Computed values

PbCu2Mn2Fe2S7 (C2) by r²SCAN -> volume per atom 20.5 A^3/atom